We ran ωB97M-V//ωB97X-D3(BJ) on the gas-phase ion-pair formation e⁻ + PtHMe3 → PtMe3⁺ + H⁻ + e⁻ (remark: not checked against measurements) and found that its thermochemical threshold energy at 0 K is 8.14 eV.

We ran PBE0-D3(BJ)//ωB97X-D3(BJ) on the gas-phase dissociative electron attachment e⁻ + AlCl2(NEtMe) → AlCl(NEtMe) + Cl⁻ (remark: not checked against measurements) and found that its thermochemical threshold energy at 0 K is 1.44 eV.

We ran PBE0-D3(BJ)//ωB97X-D3(BJ) on the gas-phase dissociative ionization e⁻ + ZnMe(NiPr2) → ZnMe⁺ + NiPr2 + 2 e⁻ (remark: not checked against measurements) and found that its thermochemical threshold energy at 0 K is 10.25 eV.

We ran r2SCAN-D4//ωB97X-D3(BJ) on the process SeCl(g) + e⁻ → Se(g) + Cl⁺(g) + 2e⁻ (remark: not checked against measurements) and found that its thermochemical threshold energy at 0 K is 15.88 eV.

When the gas-phase dissociative ionization e⁻ + BEtCl2 → BEtCl + Cl⁺ + 2 e⁻ is calculated with r2SCAN-D4//ωB97X-D3(BJ) (remark: not checked against measurements), the thermochemical threshold energy at 0 K is 18.12 eV.

We ran r2SCAN-D4//ωB97X-D3(BJ) on the gas-phase dissociative ionization e⁻ + AlBr3(C2H4) → AlBr3⁺ + C2H4 + 2 e⁻ (remark: not checked against measurements) and found that its thermochemical threshold energy at 0 K is 10.76 eV.

We ran PBE0-D3(BJ)//ωB97X-D3(BJ) on the gas-phase dissociative electron attachment e⁻ + IrHCl → IrCl + H⁻ (remark: not checked against measurements) and found that its thermochemical threshold energy at 0 K is 2.27 eV.

We ran ωB97M-V//ωB97X-D3(BJ) on the gas-phase reaction e + TaF2Cl2 → TaF2Cl + Cl⁺ + 2e (remark: not checked against measurements) and found that its thermochemical threshold energy at 0 K is 17.16 eV.

When the gas-phase dissociative ionization e⁻ + ZnCl2(SMe2) → ZnCl2⁺ + Me2S + 2 e⁻ is calculated with PBE0-D3(BJ)//ωB97X-D3(BJ) (remark: not checked against measurements), the thermochemical threshold energy at 0 K is 12.25 eV.

When the dissociative attachment process e + CHF=CF → H⁻ + C2F2 in the gas phase (parent molecule: 1,2-difluorovinyl radical) is calculated with PBE0-D3(BJ)//ωB97X-D3(BJ) (remark: not checked against measurements), the thermochemical threshold energy at 0 K is 2.21 eV.

We ran B2GP-PLYP-D3(BJ)//ωB97X-D3(BJ) on the gas-phase dissociative ionization e⁻ + SiMe(NC4H8) → Si(NC4H8) + CH3⁺ + 2 e⁻ (ligand: pyrrolidino) (remark: not checked against measurements) and found that its thermochemical threshold energy at 0 K is 12.78 eV.

We ran B2GP-PLYP-D3(BJ)//ωB97X-D3(BJ) on the gas-phase dissociative electron attachment e⁻ + BOF2 → BOF + F⁻ (remark: not checked against measurements) and found that its thermochemical threshold energy at 0 K is -0.28 eV.